We ran r2SCAN+D3(BJ) on TaNb5C3Se6 (Cm) and found that its atomic volume is 17 A^3/atom.
We ran DFT-PBEsol on Mn3Pt12Cu (No. 123) and found that its elastic stiffness coefficient c13 is 205.1 GPa, its elastic stiffness coefficient c33 is 344.1 GPa, its elastic stiffness coefficient c44 is 127.2 GPa, its maximum local spin moment is 3.788 μ_B, its Poisson's ratio (Voigt–Reuss–Hill average) is 0.325 and its polycrystalline longitudinal sound velocity is 4.568 km/s.
We ran OFR2 on Mg3IrO6 (No. 148) and found that its reflectivity at 589 nm is 31.80 %, its real part of the complex refractive index at 589 nm is 1.461, its Im(ñ) at 589 nm is 1.585, its real part of the complex refractive index at 193 nm is 1.915 and its Im(ñ) at 193 nm is 1.338.
When Ta2NbIr3Ga3 (No. 38) (Amm2 ordering, 67% unlike pairs) is calculated with DFT-r2SCAN, the atomic volume is 15 A^3/atom.
When Ba2AuN (No. 63) (ε_biax = -1% in the (001) plane) is calculated with DFT-r2SCAN, the energy difference ΔE with respect to the unstrained lattice is 1.445 meV atom⁻¹ and the average in-plane normal stress (+ tensile, − compressive) is -0.807 GPa.
We ran DFT-r2SCAN on Zr2NbCo2 (No. 71) and found that its computed Eg is 0.0 eV.
As measured, unstrained SiO2 (α-quartz, P3121) has a band gap of 8.9 eV. We ran DFT-r2SCAN on SiO2 (silicon(IV) oxide) (No. 182) (-2.4% axial strain in the [0001] direction) and found that its computed Eg is 6.1 eV.
When Li2SiWO6 (R-3) (R-3 order with 100% unlike pairs) is calculated with MACE-MPA-0 (machine-learned potential), the Hill shear modulus is 24.12 GPa, the VRH-averaged elastic modulus E is 63.19 GPa, the maximum phonon frequency at Γ (simulation cell) is 785.3 cm-1, the relative energy E_rel (reference: R3 ordering) is -2.723 meV atom⁻¹ and the Poisson's ratio (Voigt–Reuss–Hill average) is 0.310.
We ran DFT-r2SCAN on EuNiGe3 (No. 107) and found that its DOS near EF (about ±0.2 eV) is 0.513 states/eV per atom, its spin polarization ratio near the Fermi energy is 39.31 % and its maximum local spin moment is 6.438 μ_B.
We ran evGW@r2SCAN on Ba3ZnSe4 (No. 167) (+1.6% axial strain along [0001] at fixed cross-section) and found that its lowest photon energy hν with α ≥ 10 μm⁻¹ is 3.945 eV, its reflectivity at 589 nm is 15.08 %, its real part of the complex refractive index at 589 nm is 2.269, its Im(ñ) at 589 nm is 0.000, its real part of the complex refractive index at 193 nm is 2.798 and its Im(ñ) at 193 nm is 1.491.
Experimentally, VFe (CuZn type, Pm-3m) has a saturation moment per atom of 0.49 μB (0 K, ordered state). When VFe (No. 123) is calculated with LDA (VWN), the magnetic moment per atom is 0.4 Bohr magnetons per atom.
When HfCoGe (No. 62) (ε_biax = +1.5% in the (010) plane) is calculated with DFT-PBEsol, the DOS near EF (about ±0.4 eV) is 0.695 states/eV per atom, the energy difference ΔE with respect to the unstrained lattice is 5.263 meV atom⁻¹ and the average in-plane normal stress (+ tensile, − compressive) is 3.827 GPa.
When W2MoSe6 (No. 187) (at 2 GPa) is calculated with optB88-vdW, the computed Eg (direct) is 1.352 eV.
We ran DFT-r2SCAN on PbGeSeO6 (No. 149) (-0.75% axial strain in the [0001] direction) and found that its atomic volume is 13 A^3/atom.
We ran PET-OMat-S (machine-learned potential) on ordered Rb0.5K0.5ClF6 (No. 148) (ε_biax = +1% in the (11-20) plane) and found that its energy difference ΔE with respect to the unstrained lattice is 0.225 meV atom⁻¹ and its average in-plane normal stress (+ tensile, − compressive) is 0.236 GPa.
When WTiIr2O8 (No. 35) (ε_biax = +1% in the (100) plane) is calculated with DFT-r2SCAN, the average in-plane normal stress (+ tensile, − compressive) is 5.364 GPa.
When HfWO5 (No. 8) is calculated with DFT-PBEsol, the atomic volume is 14 A^3/atom.
We ran WC on MgCrF5 (C2/c) (spins parallel) and found that its maximum local spin moment is 2.322 μ_B.
When C10HgMn2O10 (No. 2) (at 4.5 GPa) is calculated with DFT (LDA), the computed Eg (direct) is 3.006 eV.
We ran DFT-HSE06 on SrCaSnPbTe4 (P2/m) (+1% uniaxial strain along [010]) and found that its me* is 0.21 m₀.
We ran DFT (LDA) on LiBa2O6Br (No. 225) and found that its minimum optical phonon frequency ω_min at the Γ point (imaginary modes negative) is 138.6 cm-1.
When Pd2Pt4Ge3 (Amm2) (-1% uniaxial strain along [010]) is calculated with DFT-PBEsol, the atomic volume is 15 A^3/atom.
When MgZn5Se2Te4 (No. 156) (ε_biax = +1.2% in the (0001) plane) is calculated with DFT-HSE06, the relative change in the (0001) interplanar spacing is -0.692 %.
When Se7O6F30 (No. 148) is calculated with DFT-HSE06, the computed Eg (direct) is 3.983 eV.